{"formula": "fluorinated monoclinic HfO2(001), with 7.6 bridging F per nm²", "case": "Cl atom (bonded to Cl) of intact adsorbed Cl2, coverage 0.95 per nm²", "xc": "HSE06 ΔSCF on r2SCAN+rVV10 geometries", "remark": "not checked against measurements; one of several forms of this termination; the surface is metastable, as it has a lower form; less sure, as electrons probably drifted into a level that the hole pulls down", "Cl 2p3/2 binding energy minus that of Cl bonded to Cl in gaseous Cl2 [eV]": -1.82}